[PET-OMat-S (machine-learned potential)] monoclinic Hf3Mn2S8 [No. 12]: Debye characteristic temperature from elastic data = 249.9 K
[DFT (PBEsol)] monoclinic Cu2Ba3Si4 [No. 12]: Debye characteristic temperature from elastic data = 287.2 K
[PET-OMAD-S (machine-learned potential)] monoclinic Li5Lu [No. 12]: Debye characteristic temperature from elastic data = 191.9 K
[DFT (PBEsol)] monoclinic Sc3AsTe3 [No. 11]: Debye characteristic temperature from elastic data = 263.1 K
[EAM (force field)] CuAg3Al3 [R3]: Debye characteristic temperature from elastic data = 304.2 K
[PET-OMat-S (machine-learned potential)] La6Pt4NiAuIn6 [P-62m]: Debye characteristic temperature from elastic data = 210.8 K
[DFT (PBEsol)] orthorhombic Cd3MgO4 [No. 47]: Debye characteristic temperature from elastic data = 411.1 K
[DFT (PBEsol)] monoclinic MoTi3C4 [No. 12]: Debye characteristic temperature from elastic data = 909.0 K